Calculated properties

## Cu<sub>2</sub>AsCl (No. 156), at 3 GPa
DFT-r2SCAN results
cell length a: 3.326 Å
unit-cell parameter c: 6.867 Å
crystallographic density D<sub>x</sub>: 5.996 g cm⁻³
mean distance to the closest neighbouring atom: 2.341 Å
shortest Cl–neighbor distance in the first coordination shell: 2.228 Å
longest Cl–X distance (X = first-shell neighbor): 2.477 Å